Simulation summary

clean GaN(101̄0), N atom (bonded to 2 C, and to Ga of the surface) of intact adsorbed pyridine, coverage 1.01 per nm² by r2SCAN on r2SCAN+rVV10 geometries => Bader charge of N (ground state) -1.37 e
(0001) face of beta-Si₃N₄ bearing 6.0 NH₂ and 6.0 NH species per square nanometre, N atom (in C8H21N3Ta; bonded to C and Ta) of the adsorbed product of the step N-Ta(NtBu)(NEt2)2* + NH3 → N-Ta(NtBu)(NH2)(NEt2)* + HNEt2 (earlier: Ta(NtBu)(NEt2)3 binds at N-H and loses NEt2 as HNEt2), coverage 0.67 per nm² by r2SCAN on r2SCAN+rVV10 geometries (remark: the product may have lower forms) => Bader charge of N (ground state) -1.31 e, Bader charge of N (with the core hole, counting its charge) -1.15 e, adsorbate's gain of Bader electrons with the core hole (which overstates the charge transfer) 0.19
hydroxylated hexagonal La₂O₃(0001) with a surface OH concentration of 10.0 × 10¹⁴ cm⁻², N atom (bonded to 2 C, and to La of the surface) of intact adsorbed pyridine, coverage 0.83 per nm² by r2SCAN on r2SCAN+rVV10 geometries (remark: one of several forms of this termination; the surface is metastable, as it has a lower form; a little less sure, as it converged slowly) => Bader charge of N (with the core hole, counting its charge) -1.18 e, adsorbate's gain of Bader electrons with the core hole (which overstates the charge transfer) 0.14